Simulation summary

•As(Ga2As) dangling bond near the Al2O3/GaAs(001) interface with As termination, 1.2 Å into the GaAs from interface 1, the upper As-terminated (001) face of GaAs against Al2O3, total charge 0, reaction: among the atoms of As• + HCl, a step that breaks Cl-H and forms As-H
functional: r2SCAN + harmonic transition-state theory
remark: one path at one site in one model; a more direct path may be much lower; only H's modes are counted; no tunnelling; not checked against measurements
reverse-rate isotope ratio, H over D, at T = 125 °C: 1.3
reverse-rate isotope ratio, H over D, at T = 400 °C: 1.4